Simulation summary

O-site S (S_O) in LiNbO3-type LiTaO3 (using elemental reference phases for the atomic chemical potentials) was studied in r2SCAN with HSE06 band edges (remark: not checked against measurements), where its formation energy with Fermi level in mid gap equals 4.65 eV and its most stable charge with Fermi level in mid gap equals 0.00 e.